Calculated properties

Zn4SSe2Te in I-42m
functional: BEEF-vdW
hole mass (harmonic mean over directions): 0.258 m_e
shear modulus (Hill average): 26.47 GPa
Young's modulus (Hill average): 68.13 GPa
elastic constant C11: 75.99 GPa
elastic constant C12: 41.87 GPa

two-layer pseudowollastonite (monocalcium silicate) in C2/c, uniaxial strain ε = +1.2% along [001]
functional: r²SCAN
lowest optical phonon at the zone centre (negative if imaginary): 79.10 cm⁻¹
mean electronic relative permittivity: 2.717
long-wavelength refractive index (mean over directions): 1.648
experiment: unstrained CaSiO3 (α, pseudowollastonite, C2/c): refractive index 1.615

CdPt5Sb in P4/mmm
functional: GGA-PBEsol
remark: without LO-TO splitting
highest zone-center phonon: 206 cm-1

In2Zr2N in R-3m
functional: GGA-PBEsol
density of states within about 0.2 eV of the Fermi level: 0.463 states/eV per atom
shear modulus (Hill average): 55.80 GPa
Young's modulus (Hill average): 143.8 GPa
elastic constant C11: 202.8 GPa
elastic constant C12: 50.82 GPa
elastic constant C13: 72.04 GPa